{"formula": "second transition state in the aqueous oxidation of the Si-H bond of Si(SiH3)(OH)2-H (a cluster model of silicon) by H2O2 with HCl", "case": "3 further explicit waters, etchant at 1 mol/L, its parts already together, multistep oxidation; at this point: H-O forms, Si-H breaks, O-O breaks and 2 H transfers", "xc": "ωB97M-V/SMD//B3LYP-D4", "Si(central)–H(leaving) Wiberg index": 0.63, "charge of the central Si in Knizia's intrinsic atomic orbital scheme [e]": 1.26, "q_IAO(leaving H) [e]": -0.20}
{"formula": "transition state in the aqueous cleavage of the Si-H bond of SiH2(GeH3)-H (a cluster model of SiGe) by water (helped by H3PO4)", "case": "3 further explicit waters, etchant at 1 mol/L, direct path with no adduct; at this point: Si-O forms, Si-H breaks and 4 H transfers", "xc": "ωB97M-V/SMD//B3LYP-D4", "Si(central)–H(leaving) Wiberg index": 0.38, "charge of the central Si in Knizia's intrinsic atomic orbital scheme [e]": 0.67, "q_IAO(leaving H) [e]": -0.20, "WBI(Si–O, forming)": 0.37}
{"formula": "intermediate in the aqueous oxidation of the Si-H bond of SiH2(GeH3)-H (a cluster model of SiGe) by ClO⁻", "case": "3 further explicit waters, etchant at 1 mol/L, multistep oxidation; at this point: adduct", "xc": "ωB97M-V/SMD//B3LYP-D4", "Si(central)–H(leaving) Wiberg index": 0.84, "charge of the central Si in Knizia's intrinsic atomic orbital scheme [e]": 0.50, "q_IAO(leaving H) [e]": -0.24, "Si–O Wiberg index for the newly created bond": 0.21}
{"formula": "first transition state in the aqueous cleavage of the Si-H bond of SiH2(GeH3)-H (a cluster model of SiGe) by water (helped by NH3)", "case": "3 further explicit waters, etchant at 1 mol/L, associative path; at this point: Si-O forms and H transfer", "xc": "ωB97M-V/SMD//B3LYP-D4", "Si(central)–H(leaving) Wiberg index": 0.94, "charge of the central Si in Knizia's intrinsic atomic orbital scheme [e]": 0.49, "q_IAO(leaving H) [e]": -0.16, "WBI(Si–O, forming)": 0.18}